Computed values

r2SCAN ΔSCF on r2SCAN+rVV10 geometries gives a surface O atom (bonded to 3 La, and to Si of the adsorbate; 0.4 Å above the adsorbate-free surface's top heavy atom) beside reacted SiMe3Cl (split into C3H9Si (on O) and Cl (on La)) on bare hexagonal La2O3(0001) (coverage 0.83 per nm²) (remark: its lab check passed, but had no case like this; the substrate's O line converged slowly; other products may be lower) an initial-state O 1s chemical shift referenced to the substrate signal of 1.24 eV.